crystal; case; theory; remark; core-level Ga 2p binding-energy shift (relative to its element's mean in the defect-free film) [eV]
amorphous InGaZnO4; "Ga atom (with a share of the trapped electrons; neighbours O at 1.87, 1.92 and 1.96 Å; nearest metal Zn at 2.35 Å; 2.56 Å from the defect) at interstitial H (charge -1; as a hydroxyl; nearest metals Zn at 2.3 Å, Zn at 2.5 Å, Ga at 2.6 Å, Zn at 2.6 Å and Ga at 2.7 Å)"; LAK ΔSCF on r2SCAN geometries; "not checked against measurements; a learned potential made the glass; metals trap two of the electrons, and in HSE06 such forms are almost never as stable as charge +1; without the cell's charged background, about 0.2 eV higher per unit of positive charge"; -0.62